{"formula": "uncharged aqueous species [ReO3(C2H4NO2)(H2O)]", "case": "octahedral, singlet, ligand bound by 1 amine N and 1 carboxyl O; ligand, in any protonation state: glycinate", "xc": "B3LYP-D4/C-PCM with 12 explicit outer waters", "average Re–O bond distance for coordinated carboxy groups [angstrom]": 2.098, "dav(Re–N_amine) [angstrom]": 2.255, "d_avg(Re=O) [angstrom]": 1.725, "mean Re–O(H2O) bond length [angstrom]": 2.202, "H-bond count with outer waters (solute as donor)": 4, "total number of HBs accepted from the outer solvating waters": 5}